Computed values

[LAK] aluminum antimonate (P3_121, No. 152) (remark: doubtful: it includes the strain energy of another functional's geometry): energy of formation = -2.20 eV/atom
[PET-OMat-S (machine-learned potential)] Zr3Ta3Sn4 (Amm2): energy of formation = -0.11 eV/atom
[PBEsol] SnSiO4 (P21): energy of formation = -2.04 eV/atom
[r²SCAN] sodium cuprate(III) (Cmcm, No. 63): energy of formation = -1.17 eV/atom
[WC] beta-Ti3Au (Pm-3n): energy of formation = -0.40 eV/atom
[PET-MAD-S 1.6 (machine-learned potential)] KScF4 (I-4m2): energy of formation = -3.74 eV/atom
[PBEsol] InGaAs2 (indium gallium arsenide) (P3m1, No. 156): energy of formation = -0.24 eV/atom
[revTPSS] Pb2HfZrO6 (lead hafnium zirconium oxide) (P4/mmm, No. 123) (remark: doubtful: it includes the strain energy of another functional's geometry): energy of formation = -2.51 eV/atom
[PBE+D3(BJ)] Ga2TeSe (P3m1, No. 156), P3m1-type order, 33% pairs of dissimilar atoms: energy of formation = -0.42 eV/atom
[LAK] ZrTi2W3N6 (zirconium titanium tungsten nitride) (P3m1, No. 156) (remark: doubtful: it includes the strain energy of another functional's geometry): energy of formation = -0.79 eV/atom
[PBEsol] CuBiSe2 (copper bismuth selenide) (R3m, No. 160): energy of formation = -0.07 eV/atom; vs measured: CuBiSe2 (phase not stated): formation enthalpy = -105.9 kJ/mol (298 K, EMF)
[PET-OMat-S+D3(BJ) (machine-learned potential)] WMo3S8 (tungsten molybdenum sulfide) (Imm2, No. 44): energy of formation = -1.00 eV/atom
[SevenNet-0 (machine-learned potential)] Hf4S5Te3 (Pm, No. 6) (remark: doubtful: it includes the strain energy of another functional's geometry): energy of formation = -1.30 eV/atom
[PET-OMat-S (machine-learned potential)] Cd4SSeTe2 (P3m1, No. 156): energy of formation = -0.52 eV/atom
[PBE] Ni3PtGeSi (P3m1, No. 156) (remark: doubtful: it includes the strain energy of another functional's geometry): energy of formation = -0.36 eV/atom
[PBEsol] ZrTi4N5 (Immm): energy of formation = -1.91 eV/atom